First-principles data

With G0W0 from r2SCAN, we obtain for RbCdBr3 [P6_3/mmc] a calculated direct–fundamental quasiparticle gap difference (G₀W₀, electron–hole interaction neglected) of 0.00 eV.
Calculations on MgMn19O20 [I-4] with r2SCAN+U yield a mean atomic volume of 13 Å3/atom.
With r2SCAN+U+rVV10, we obtain for VCl2 [Pnnm] a mean atomic volume of 21 Å3/atom.
With DFT-PBE, we obtain for tetradymite Bi2Te2S a formation energy per atom of -0.3 eV/atom.
With r2SCAN+U, we obtain for Cd2CoO4 [Fd-3m] a formation energy per atom of -1.0 eV/atom.
With DFT-PBE, we obtain for Pb2ZrTiO6 [P4mm] a calculated density of 7.48 g/cm^3, a formation energy with respect to competing phases of 32 meV per atom and a cohesive energy of 5.98 eV/atom.
Calculations on Na2RuTaO6 [P21/c] with DFT-r2SCAN yield a maximum atomic magnetic moment μ_max of 1.36 Bohr magnetons, a magnetisation μ0M of 0.00 T and an energetic preference for ferromagnetism over the lowest-lying alternative ordering of -168 meV per magnetic atom.
Calculations on HgBrCl [P2_12_12_1] with DD-r2SCANH with spin-orbit coupling yield a calculated bandgap energy of 4.5 eV.